formula	symmetry	method	remark	highest zone-center phonon [cm-1]
Mg3Te2Se	#71	PBEsol	without LO-TO splitting	228
ZnAuHfMg	#216	LDA	without LO-TO splitting	279